We ran r2SCAN meta-GGA on Rh₁₅Mn₁₆LaSi₁₆ [Cm] and found that its compression modulus is 140 GPa. We ran DFT (PBEsol) on AuY₂Ge [Amm2] and found that its compression modulus is 89 GPa. When Ga₃PdMg₂ [Cm] is calculated with r2SCAN meta-GGA, the compression modulus is 78 GPa. When U₃SrK₄O₁₂ [Im3̄m] is calculated with r2SCAN meta-GGA, the compression modulus is 104 GPa. We ran r2SCAN meta-GGA on Co₅CrTi₆ [Cmmm] and found that its compression modulus is 161 GPa. We ran r2SCAN meta-GGA on Pb16PdTi15O48 [I4mm] and found that its compression modulus is 78 GPa. When Zr4TlC3 [P63/mmc] is calculated with DFT (PBEsol), the compression modulus is 163 GPa. When ZnVZr [I4/mmm] is calculated with r2SCAN+rVV10, the compression modulus is 113 GPa. We ran r2SCAN meta-GGA on Mo₁₅Cs₃Te₁₇ [P6₃/m] and found that its compression modulus is 29 GPa. When SnTiSb [Fddd] is calculated with r2SCAN+rVV10, the compression modulus is 94 GPa. When Zr₂ScN₃ [P3̄m1] is calculated with r2SCAN meta-GGA, the compression modulus is 246 GPa. When Nb₈Ti₇ScC₁₆ [P1̄] is calculated with r2SCAN meta-GGA, the compression modulus is 280 GPa. When Nb₃Tl₂Se₆ [P6̄2m] is calculated with r2SCAN meta-GGA, the compression modulus is 55 GPa. When Sc₅AsS₄ [Immm] is calculated with r2SCAN+rVV10, the compression modulus is 105 GPa. When L12 Fe₃Ge is calculated with r2SCAN meta-GGA, the compression modulus is 170 GPa. We ran r2SCAN meta-GGA on Pd₇LiAs₂ [I4/mmm] and found that its compression modulus is 138 GPa. We ran r2SCAN+rVV10 on Sn₃Th₅ [P6₃/mcm] and found that its compression modulus is 78 GPa. We ran r2SCAN meta-GGA on Zr₄HfN₄ [I4/m] and found that its compression modulus is 223 GPa. We ran r2SCAN meta-GGA on BeGa2S4 [I-4] and found that its compression modulus is 60 GPa. We ran r2SCAN meta-GGA on Mn₂RaAs₂ [I4/mmm] and found that its compression modulus is 49 GPa. We ran r2SCAN+rVV10 on W₂Ag₃Na₃O₆F₆ [R3̄] and found that its compression modulus is 62 GPa. We ran r2SCAN+rVV10 on Sn₂Cd₂AsP₃ [C2] and found that its compression modulus is 65 GPa. When ZnNaRbP₂O₇ [P2₁/c] is calculated with r2SCAN meta-GGA, the compression modulus is 42 GPa. When IrCoTa [P6₃/mmc] is calculated with r2SCAN meta-GGA, the compression modulus is 275 GPa. We ran r2SCAN meta-GGA on PtGe64 [R-3m] and found that its compression modulus is 70 GPa. When Al₅CoGd [Cmcm] is calculated with r2SCAN+rVV10, the compression modulus is 81 GPa. We ran r2SCAN+rVV10 on Cs₃Te₂₂ [I4/m] and found that its compression modulus is 21 GPa. When SrPt2 [Fd-3m] is calculated with r2SCAN meta-GGA, the compression modulus is 131 GPa. We ran r2SCAN meta-GGA on Rh₃HfB [Pm3̄m] and found that its compression modulus is 243 GPa. We ran r2SCAN meta-GGA on Ta₂Ni₄O₉ [P3̄c1] and found that its compression modulus is 195 GPa. We ran r2SCAN+rVV10 on Sr₄Ba₃O₇ [Immm] and found that its compression modulus is 86 GPa. When Ti2Si [P63/mmc] is calculated with r2SCAN meta-GGA, the compression modulus is 148 GPa.